At the r²SCAN+rVV10 on rev-vdW-DF2 geometries level, an ordered monolayer of the phosphonic acid C12H27O3P (R-PO(OH)2 → RPO3H* + ½ H2, R = dodecyl) on bare CoSi2(111), ending in a Si-Co-Si trilayer (4.1 × 10¹⁴ molecules/cm², 2 per cell) (remark: not checked against measurements) shows a work function of the bare surface of 5.34 eV.

At the optB88-vdW on rev-vdW-DF2 geometries level, an ordered monolayer of the carboxylic acid C12H24O2 (R-COOH → RCOO* + ½ H2, R = undecyl) on (110) face of bare tantalum (3.72 × 10¹⁴ molecules/cm², 2 per cell) (remark: not checked against measurements; noisy by about 0.05 eV) shows a work function of the bare surface of 4.99 eV.

According to r²SCAN+rVV10 on rev-vdW-DF2 geometries, an ordered monolayer of the carboxylic acid C7H6O2 (R-COOH → RCOO* + H*, R = phenyl, H* on a surface anion) on bare (110)-oriented RuO2 surface (3.4 × 10¹⁴ molecules/cm², 2 per cell) (remark: not checked against measurements; r2SCAN+rVV10's magnetism here may be an artefact) has a work function of the bare surface of 5.62 eV.

At the optB88-vdW on rev-vdW-DF2 geometries level, an ordered monolayer of the phosphonic acid C18H39O3P (R-PO(OH)2 → RPO3* + H2, R = octadecyl) on bare Rh(111) (3.22 molecules per nm², 1 per cell) (remark: not checked against measurements; noisy by about 0.05 eV) shows a work function of the bare surface of 5.46 eV.

According to r²SCAN+rVV10 on rev-vdW-DF2 geometries, an ordered monolayer of the sulfonic acid C6H6O3S (R-SO3H → RSO3* + ½ H2, R = phenyl) on (111) face of bare iridium (4.49 × 10¹⁴ molecules/cm², 2 per cell) (remark: not checked against measurements) has a work function of the bare surface of 5.64 eV.

According to optB88-vdW on rev-vdW-DF2 geometries, an ordered monolayer of the alkyne C8H6 (R-C≡CH → RCC* + ½ H2, R = phenyl) on bare Pt(111) (4.28 molecules per nm², 2 per cell) (remark: not checked against measurements; noisy by about 0.05 eV) has a work function of the bare surface of 5.98 eV.

At the optB88-vdW on rev-vdW-DF2 geometries level, an ordered monolayer of the alkyne C20H38 (R-C≡CH → RCC* + ½ H2, R = octadecyl) on (111) face of bare nickel (3.85 × 10¹⁴ molecules/cm², 1 per cell) (remark: not checked against measurements; noisy by about 0.05 eV) shows a work function of the bare surface of 5.40 eV.

At the optB88-vdW on rev-vdW-DF2 geometries level, an ordered monolayer of the amine C6H7N (R-NH2 → RNH2*, R = phenyl) on bare Re(0001) (5.08 molecules per nm², 2 per cell) (remark: not checked against measurements; noisy by about 0.05 eV) shows a work function of the bare surface of 5.25 eV.